Crystal  Symmetry  Functional  Remark  Result
tetragonal RuPdNi₂Si₈  P4/mmm, No. 123  PET-OMat-S (machine-learned potential)  -  shear modulus (Hill average) 30.32 GPa; Young's modulus (Hill average) 85.12 GPa; elastic constant C11 170.5 GPa; elastic constant C12 133.1 GPa; elastic constant C13 136.2 GPa; elastic constant C33 175.6 GPa
In2GaSb2As  Imm2  DFT-LDA  doubtful  shear modulus (Hill average) 25.62 GPa; Young's modulus (Hill average) 66.15 GPa; Poisson's ratio (Hill average) 0.291; Vickers hardness (empirical estimate) 3.868 GPa; longitudinal speed of sound in a polycrystal 3.904 km/s; transverse speed of sound in a polycrystal 2.119 km/s